DFT results

MnPSe4 in C2/m, monoclinic, atomically thin sheet, 1 ML by rVV10 => net moment 0.38 μB/atom